Computed values

Formula  Symmetry  Case  Functional  Strain-induced change in total energy [meV per atom]  Mean biaxial stress (tension positive) [GPa]
MgZnO2  P3m1, No. 156  (11-20) in-plane biaxial strain of +3%, no out-of-plane cell relaxation  MACE-MPA-0 (machine-learned potential)  17.34  6.997